Computed values

According to HSE06, NaPb₂CeS₄ (space group P2/m, monoclinic) has a calculated Eg of 2.2 eV.

According to r2SCAN, Ca₆AuZn₅ (space group Cmmm, orthorhombic) has a DOS at the Fermi level of 0.60 per eV per atom.